Simulation summary

formula & case & method & remark & N-N bond length [Å] & highest harmonic wavenumber of the defect's atoms, with the host held [cm-1] & mean Bader charge of that N [e] \\
\hline
molecule of N2 occupying an interstice of a low-density amorphous InGaZnO4 network (mass density 4.75 g/cm³) & net charge 0, intact N2 molecule, not metal-bound at either N & DFT-r2SCAN & a learned potential made the glass & 1.093 & 2422 & -0.01 \\
interstitial N2 molecule in 3:1:1 amorphous In-Ga-Zn oxide (ratio In:Ga:Zn) & net charge 0, intact N2 molecule, not metal-bound at either N & DFT-r2SCAN & a learned potential made the glass & 1.094 & 2375 & -0.06 \\
interstitial N2 molecule in 4:2:3 amorphous In-Ga-Zn oxide (ratio In:Ga:Zn) & charge 0, as an N2 molecule, with N bonded to Zn at 2.23 Å, and N bonded to Zn at 2.36 Å & DFT-r2SCAN & a learned potential made the glass & 1.099 & 2322 & -0.07 \\